## diamond cubic Si in No. 227, interstitial iron atom neighboring substitutional boron, charge +1, spin 2, about Cs symmetry, nucleus: Si with 1 B at 2.10 Å and 3 Si at 2.39 Å, 4.27 Å from the atom with the most spin
HSE results
remark: the isotropic part lacks core polarization
²⁹Si principal hyperfine coupling constant (smallest in magnitude): -8.51 MHz
intermediate-magnitude principal value of the ²⁹Si hyperfine tensor: -8.63 MHz
largest-magnitude principal component of A(²⁹Si): -12.2 MHz

## 4H-SiC, carbon vacancy neighboring a magnesium substitutional on silicon, 4H polytype, charge -1, spin 1/2, on the hexagonal site of C and the quasi-cubic site of Si, about Cs symmetry, nucleus: Si with 3 C at 1.88 Å, with the most spin
HSE results
remark: the isotropic part lacks core polarization
²⁹Si principal hyperfine coupling constant (smallest in magnitude): -297 MHz
intermediate-magnitude principal value of the ²⁹Si hyperfine tensor: -298 MHz
largest-magnitude principal component of A(²⁹Si): -449 MHz